Relaxed structures from a DFT study of an extra N atom in amorphous TaC

They can include metastable forms, forms that only their symmetry keeps from distorting, and reference structures, such as a clean host or a free molecule. Many lattices were held, and may come from another functional. Learned potentials proposed many of the starting structures, and made any amorphous part.

A cell of the glass with one added N atom (56 C, 1 N and 56 Ta atoms), relaxed in r2SCAN:
113
Lattice="11.2233 -0.0513 -0.0005 -0.0478 10.938 -0.0806 0.0015 -0.0796 11.1271" pbc="T T T"
Ta 1.592 2.791 0.086
C 1.771 9.244 0.127
C 8.54 1.958 0.175
Ta 7.298 4 0.317
C 5.805 0.299 0.438
C 0.414 1.161 0.386
C 4.883 8.461 0.427
C 8.851 9.141 0.358
Ta 0.816 5.657 0.536
C 10.916 10.851 0.595
Ta 4.436 1.966 0.757
Ta 10.935 8.665 0.804
Ta 3.762 4.897 0.952
Ta 6.215 6.853 1.121
C 8.067 8.147 1.093
C 11.129 3.627 1.214
Ta 2.994 7.804 1.477
Ta 1.907 0.035 1.635
Ta 7.206 1.286 1.602
C 7.947 5.428 1.686
C 2.876 2.885 1.897
C 5.98 2.997 1.856
Ta 10.33 1.619 2.062
Ta 5.048 9.965 2.173
C 2.076 5.865 2.277
Ta 9.715 4.513 2.461
C 4.821 6.175 2.545
Ta 8.431 9.809 2.519
C 3.334 1.716 2.673
Ta 1.39 3.909 2.816
C 2.993 9.621 2.834
C 10.349 8.611 2.886
Ta 8.599 7.04 3.007
Ta 6.317 4.653 3.177
C 6.679 0.186 3.337
C 0.682 0.994 3.426
Ta 0.41 7.008 3.351
C 9.484 2.84 3.659
Ta 5.287 2.021 3.755
Ta 3.343 5.789 4.016
Ta 5.862 7.53 4.025
C 10.084 5.815 4.216
Ta 2.574 0.334 4.256
C 7.934 8.559 4.269
C 4.522 4.084 4.414
Ta 10.754 10.181 4.401
Ta 8.225 1.262 4.496
C 6.965 3.067 4.606
C 7.259 5.935 4.73
Ta 3.08 8.628 4.737
C 1.57 3.837 4.881
Ta 11.095 2.29 4.955
Ta 8.623 4.249 5.149
C 1.748 6.921 5.096
Ta 5.874 10.416 5.097
C 7.16 8.7 5.431
C 4.515 3.221 5.527
C 4.535 7.014 5.522
C 1.339 9.872 5.46
C 9.878 0.726 5.767
Ta 8.996 7.157 5.878
Ta 5.611 5.14 5.98
Ta 0.379 5.333 5.99
C 4.024 10.536 5.978
C 1.741 3.205 6.094
C 9.99 8.997 6.266
C 7.282 0.561 6.501
Ta 3.419 1.778 6.568
Ta 6.369 2.454 6.641
Ta 0.6 8.144 6.562
C 10.18 3.698 6.761
C 9.628 5.129 6.993
Ta 3.087 6.863 7.044
Ta 5.958 7.834 7.066
Ta 8.176 9.785 7.114
Ta 11.058 10.791 7.221
Ta 9.05 1.929 7.418
Ta 2.657 9.894 7.416
C 1.22 6.253 7.849
C 7.942 7.536 7.787
C 1.814 0.864 7.916
Ta 0.764 2.703 7.953
C 4.296 5.348 8.02
Ta 5.462 10.59 8.03
C 4.999 1.889 8.095
C 5.71 5.84 8.141
Ta 7.841 5.132 8.2
C 4.241 8.556 8.362
C 0.557 9.222 8.416
C 7.449 3.044 8.546
Ta 10.715 5.517 8.868
C 10.428 1.268 8.968
C 8.281 7.156 9.049
C 7.456 10.365 9.052
Ta 5.358 3.867 9.199
Ta 2.515 4.79 9.159
Ta 3.411 1.426 9.331
Ta 1.459 7.718 9.549
Ta 6.827 1.445 9.792
C 0.632 4.064 9.757
Ta 4.563 6.865 9.834
Ta 0.998 10.791 9.779
N 8.927 4.648 10.017
C 5.056 0.258 10.308
Ta 3.667 9.565 10.259
Ta 9.212 0.029 10.366
Ta 10.069 2.96 10.364
C 3.599 3.325 10.414
C 10.915 6.975 10.464
C 2.705 6.228 10.747
Ta 8.886 6.542 10.847
C 5.686 5.293 10.877
Ta 6.782 9.388 10.914
